Computed values

PbSrSe2 (P4/mmm, #123)
functional: PBEsol on HSE06 bands + SOC
electron mobility at 300 K (mean over directions): 359.2 cm²/(V s)
electron mobility at 300 K (in the basal plane): 366.4 cm²/(V s)
electron mobility at 300 K (along c): 344.8 cm²/(V s)
hole mobility at 300 K (mean over directions): 263.5 cm²/(V s)
hole mobility at 300 K (in the basal plane): 273.3 cm²/(V s)
hole mobility at 300 K (along c): 243.9 cm²/(V s)

GeSiN2O (Cm)
functional: PBEsol on HSE06 bands + SOC
electron mobility at 300 K (mean over directions): 198.7 cm²/(V s)
electron mobility at 300 K (in the strained plane, on average): 186.3 cm²/(V s)
electron mobility at 300 K (normal to the strained plane): 223.3 cm²/(V s)

SnSi5 (I-4m2)
functional: PBEsol on HSE06 bands + SOC
remark: doubtful
electron mobility at 300 K (mean over directions): 804.1 cm²/(V s)
electron mobility at 300 K (in the basal plane): 1157 cm²/(V s)
electron mobility at 300 K (along c): 99.24 cm²/(V s)
electron mobility at 300 K (along the stress): 99.24 cm²/(V s)
electron mobility at 300 K (across the stress, on average): 1157 cm²/(V s)
hole mobility at 300 K (mean over directions): 4171 cm²/(V s)

Y2O2Se (P-3m1)
functional: PBEsol on HSE06 bands + SOC
electron mobility at 300 K (mean over directions): 48.62 cm²/(V s)
electron mobility at 300 K (in the basal plane): 51.68 cm²/(V s)
electron mobility at 300 K (along c): 42.49 cm²/(V s)
electron mobility at 300 K (in the strained plane, on average): 51.68 cm²/(V s)
electron mobility at 300 K (normal to the strained plane): 42.49 cm²/(V s)
hole mobility at 300 K (mean over directions): 31.68 cm²/(V s)

SnSiO4 (Cmmm, #65), -3% (001) biaxial strain
functional: PBEsol on HSE06 bands + SOC
electron mobility at 300 K (mean over directions): 268.3 cm²/(V s)
electron mobility at 300 K (in the strained plane, on average): 244.7 cm²/(V s)
electron mobility at 300 K (normal to the strained plane): 315.6 cm²/(V s)

BiRuTiLi (F-43m, #216)
functional: PBEsol on HSE06 bands + SOC
electron mobility at 300 K (mean over directions): 111.2 cm²/(V s)
hole mobility at 300 K (mean over directions): 78.17 cm²/(V s)

ScMgNO (P4/mmm, #123), -1.2% uniaxial strain parallel to [001]
functional: PBEsol on HSE06 bands + SOC
remark: doubtful
electron mobility at 300 K (mean over directions): 446.4 cm²/(V s)
electron mobility at 300 K (along the stress): 50.06 cm²/(V s)
electron mobility at 300 K (across the stress, on average): 644.6 cm²/(V s)
hole mobility at 300 K (mean over directions): 289.8 cm²/(V s)
hole mobility at 300 K (along the stress): 40.98 cm²/(V s)
hole mobility at 300 K (across the stress, on average): 414.3 cm²/(V s)

half-Heusler PtScSb (F-43m, #216)
functional: PBEsol on HSE06 bands + SOC
electron mobility at 300 K (mean over directions): 53.79 cm²/(V s)
hole mobility at 300 K (mean over directions): 734.5 cm²/(V s)

Si (C2/m), +3% biaxial strain in the (001) plane
functional: PBEsol on HSE06 bands + SOC
electron mobility at 300 K (mean over directions): 422.9 cm²/(V s)
electron mobility at 300 K (in the strained plane, on average): 574.5 cm²/(V s)
electron mobility at 300 K (normal to the strained plane): 119.8 cm²/(V s)
hole mobility at 300 K (mean over directions): 2938 cm²/(V s)
hole mobility at 300 K (in the strained plane, on average): 2389 cm²/(V s)
hole mobility at 300 K (normal to the strained plane): 4037 cm²/(V s)
experiment: unstrained Si (Fd-3m): electron mobility 1450 cm²/(V s) (bulk), hole mobility 500 cm²/(V s) (low field)

Ti2HfGeC4 (P3m1, #156)
functional: PBEsol on HSE06 bands + SOC
electron mobility at 300 K (mean over directions): 216.9 cm²/(V s)
electron mobility at 300 K (in the basal plane): 182.6 cm²/(V s)
electron mobility at 300 K (along c): 285.4 cm²/(V s)
hole mobility at 300 K (mean over directions): 25.05 cm²/(V s)
hole mobility at 300 K (in the basal plane): 10.22 cm²/(V s)
hole mobility at 300 K (along c): 54.72 cm²/(V s)

AlBNP (Pmc21)
functional: PBEsol on HSE06 bands + SOC
electron mobility at 300 K (mean over directions): 105.2 cm²/(V s)
electron mobility at 300 K (in the strained plane, on average): 141.9 cm²/(V s)
electron mobility at 300 K (normal to the strained plane): 31.93 cm²/(V s)
hole mobility at 300 K (mean over directions): 143.2 cm²/(V s)
hole mobility at 300 K (in the strained plane, on average): 176.0 cm²/(V s)
hole mobility at 300 K (normal to the strained plane): 77.56 cm²/(V s)

Al3GaN4 (R3m, #160), +1% (0001) biaxial strain
functional: PBEsol on HSE06 bands + SOC
electron mobility at 300 K (mean over directions): 535.7 cm²/(V s)
electron mobility at 300 K (in the strained plane, on average): 545.0 cm²/(V s)
electron mobility at 300 K (normal to the strained plane): 517.3 cm²/(V s)
hole mobility at 300 K (mean over directions): 28.01 cm²/(V s)
hole mobility at 300 K (in the strained plane, on average): 41.88 cm²/(V s)
hole mobility at 300 K (normal to the strained plane): 0.279 cm²/(V s)
experiment: Al0.75Ga0.25N (alloy, P63mc): electron mobility 23.3 cm²/(V s) (film, 8.1e+18 carriers per cm³, n-type, Si-doped)

TiSiC2 (R3m), at 3 GPa
functional: PBEsol on HSE06 bands + SOC
remark: doubtful
electron mobility at 300 K (mean over directions): 76.13 cm²/(V s)
electron mobility at 300 K (in the basal plane): 80.19 cm²/(V s)
electron mobility at 300 K (along c): 67.99 cm²/(V s)

trilithium nitride (Pm-3m, #221), -1% uniaxial strain parallel to [001]
functional: PBEsol on HSE06 bands + SOC
electron mobility at 300 K (mean over directions): 503.0 cm²/(V s)
electron mobility at 300 K (along the stress): 493.2 cm²/(V s)
electron mobility at 300 K (across the stress, on average): 507.9 cm²/(V s)
hole mobility at 300 K (mean over directions): 30.83 cm²/(V s)
hole mobility at 300 K (along the stress): 30.08 cm²/(V s)
hole mobility at 300 K (across the stress, on average): 31.21 cm²/(V s)

InScN2 (C2/m, #12)
functional: PBEsol on HSE06 bands + SOC
electron mobility at 300 K (mean over directions): 246.0 cm²/(V s)
electron mobility at 300 K (along the stress): 171.7 cm²/(V s)
electron mobility at 300 K (across the stress, on average): 283.1 cm²/(V s)

AlInSc2N4 (R-3m, #166)
functional: PBEsol on HSE06 bands + SOC
electron mobility at 300 K (mean over directions): 232.9 cm²/(V s)
electron mobility at 300 K (in the basal plane): 238.1 cm²/(V s)
electron mobility at 300 K (along c): 222.7 cm²/(V s)
hole mobility at 300 K (mean over directions): 133.6 cm²/(V s)
hole mobility at 300 K (in the basal plane): 72.30 cm²/(V s)
hole mobility at 300 K (along c): 256.3 cm²/(V s)